{"formula": "Al₅In(110) surface", "sg": "P4/mmm", "case": "slab thickness = 8.3 Å", "xc": "r2SCAN+rVV10", "remark": "doubtful", "near-Fermi-level density of states (DOS, window half-width ≈ 0.2 eV) [states/eV per atom]": 0.393}
{"formula": "ordered Cd₂Ge₀.₅Si₀.₅O₄", "sg": "P2/m", "case": "neutral interstitial germanium, vs. pure elements, 28 atoms/cell", "xc": "DFT-PBEsol", "E_form [eV]": 4.97}
{"formula": "V₇Ti₅(10-10) surface", "sg": "P-3m1", "case": "slab thickness = 12.9 Å", "xc": "DFT-HSE06", "near-Fermi-level density of states (DOS, window half-width ≈ 0.2 eV) [states/eV per atom]": 0.992}
{"formula": "ordered In₀.₂₅Ga₀.₇₅P₀.₂₅Sb₀.₇₅(010) surface", "sg": "P1", "case": "slab thickness = 10.7 Å", "xc": "DFT-r2SCAN", "mean nearest-neighbour distance [Å]": 2.526, "geometric slab thickness excluding atomic radii [Å]": 9.580, "shortest interatomic contact [Å]": 2.335}
{"formula": "PdBaS₂", "sg": "Cmcm", "xc": "DFT-r2SCAN", "bulk modulus B0 [GPa]": 46}
{"formula": "Ta4Nb4CN3", "sg": "P3m1", "case": "neutral C-on-N antisite (site 3 of 3), 48-atom cell", "xc": "DFT-r2SCAN", "mean radial shift ⟨Δr⟩ of the defect's first neighbours (negative if inward) [Å]": 0.002, "largest host-atom relaxation distance [Å]": 0.015}
{"formula": "Al₄Pt₃MnY₂", "sg": "P-4m2", "case": "neutral platinum-site vacancy (5-fold site), 30-atom supercell", "xc": "DFT-PBEsol", "remark": "doubtful: it relaxed to a cell whose proportions differ from the given one's by over 8%", "near-Fermi-level density of states (DOS, window half-width ≈ 0.4 eV) [states/eV per atom]": 0.627, "electron spin polarization in an energy window around EF [%]": -12.26, "net spin magnetic moment per cell [Bohr magnetons]": 7.518, "largest single-site spin moment (m_max) [Bohr magnetons]": 2.804}
{"formula": "Ba2Ir2S3O", "sg": "Pm", "xc": "DFT-PBEsol", "formation energy from the elements [eV atom⁻¹]": -1.19}